formula  symmetry  case  functional  remark  surface energy γ [J m⁻²]
triclinic Se5 Te1  P1, No. 1  (11-1)-oriented surface  r²SCAN+rVV10  -  0.23
monoclinic As4 Cd1 Zn1  Pc, No. 7  (010)-oriented surface  r²SCAN+rVV10  -  0.74
monoclinic beryllium orthovanadate (Be3V2O8)  C2, No. 5  (11-2)-oriented surface  r²SCAN  may be polar  0.62
trigonal Cd3 Na2 O6 Pb1  P3_112, No. 151  (11-22)-oriented surface  r²SCAN  -  0.88
Au2Cd3  P-3m1  (11-20) surface  r²SCAN+rVV10  -  0.98
Ca4MgNi3H12  Im-3m  (110) surface, no spin  r²SCAN  -  0.59
rhombohedral bismuth antimonide (BiSb)  R3m, No. 160  (01-15)-oriented surface  r²SCAN+rVV10  -  0.45
hexagonal Al1 V3 Zr2  P6_3/mmc, No. 194  (11-21)-oriented surface  r²SCAN  -  1.99
trigonal Ba4 Nb4 O24 Pb3 Ti4  P-3m1, No. 164  (10-12)-oriented surface  r²SCAN  -  1.02
Mg2HgCdS4  P-42m  (100) surface  r²SCAN  -  0.74
tetragonal Ag1 Cd2 O12 Sr2 V3  I4_1/acd, No. 142  (101)-oriented surface  r²SCAN  may be polar  0.95
hexagonal yttrium orthoaluminate (YAlO3)  P6_3cm, No. 185  (11-20)-oriented surface  r²SCAN  -  0.86